Calculations on the Σ3 (111) symmetric tilt grain boundary about the [1-10] axis in CsCl-type RuAl, with Ag substituting for Ru (1.62 solute atoms per nm²) with DFT (PBEsol) (remark: not checked against measurements; the solute's site lies off the boundary plane) yield an energy of segregation from the same kind of site in bulk RuAl to the most stable site (negative if bound) of 0.24 eV.